Within HSE03, ZrSiGeO6 in P2 (remark: doubtful: it includes the strain energy of another functional's geometry) is found to have a ΔH_mix relative to ZrSi2O6 (C222) and ZrGe2O6 (C222) of 3.787 meV per atom.